First-principles data

crystal; symmetry; system; theory; remark; result
V6IrSi; F4_132; -; r2SCAN; -; formation energy per atom -0.54 eV atom⁻¹
inverse spinel magnesium gallate; Imma; -; DD-RSH-CAM with spin-orbit coupling; -; theoretical DD-RSH-CAM minimum direct gap minus fundamental gap 0.00 eV
Ag4Al7; C2/m; -; r2SCAN; -; compression modulus 100 GPa
BeGa2S4; I-4; -; r2SCAN; -; average volume per atom 19.2 Å³/atom
c-zirconium(IV) nitride; I-43d; H interstitial; the study of a defect in DD-RSH-CAM (with r²SCAN's lattice and size correction); -; ΔE_form(H_i, q = +1, EF = E_VBM) from DD-RSH-CAM with a H2(g) reservoir 0.55 eV
SrTiN2; P4/nmm; element: N, hole: whole; r²SCAN, with a whole hole; -; "N K-edge energy at the first inflection point (full core hole) 397.1 eV; N K-edge first-peak energy with a full core hole 397.9 eV; N K-edge XANES first-peak cross section (full core hole) 1.464 Mb; N K-edge XAS energy at maximum intensity, E_max (FCH) 399.4 eV"
CdSc2S4; Fd-3m; (100) slab; r2SCAN; -; surface energy per unit area 0.69 J m-2
Ag2Ga2Te3Se; C2; (11-1) surface; r²SCAN+rVV10; -; surface energy per unit area 0.41 J m-2
chromium(III) oxychloride; Pmmn; -; r²SCAN+rVV10; -; "interlayer slip barrier per unit area 4.15 meV Å⁻²; barrier height for layer gliding (at the higher-barrier gap where there are two) 4.15 meV Å⁻²"
MoSn2; P6_222; (10-11) slab; r2SCAN; -; surface energy per unit area 1.11 J m-2
Gd3AlO; Pm-3m; (100) surface; r2SCAN; on the Gd2O side of (100), next to Gd; "kinetic barrier to dissociation of surface-bound H2 with the r2SCAN meta-GGA 0.26 eV; dissociative chemisorption energy of H2 with fragments on neighbouring sites at the r²SCAN level -1.13 eV; TS energy for H2 bond scission calculated with the r2SCAN meta-GGA 0.00 eV"
full-Heusler Co2FeGe; -; (110) slab; r2SCAN; on (110), N next to Co and Fe, H to Co; "kinetic barrier to dissociative adsorption of NH3 gas with the r2SCAN meta-GGA 0.23 eV; kinetic barrier to dissociation of surface-bound NH3 with the r2SCAN meta-GGA 0.99 eV; TS energy for NH3 bond scission calculated with the r2SCAN meta-GGA 0.226 eV"
stannite Cu2HgSnS4; -; (001) slab; r2SCAN; -; ionization potential 5.14 eV
Hf3TiN; C2/m; (20-1) slab; r2SCAN; on (20−1), with the saddle 1.09 eV below the gas; kinetic barrier to dissociative adsorption of H2O gas with the r2SCAN meta-GGA 0.00 eV
MgSnP2; I-42d; -; HSE06 with spin-orbit coupling where it matters, averaged at 300 K, over all directions; -; avg. mh* at the HSE06 level 0.62 mₑ
Mg8Hg7ZnSi16As32; I-4; -; r²SCANh; -; total magnetic moment per atom 0.00 μ_B/atom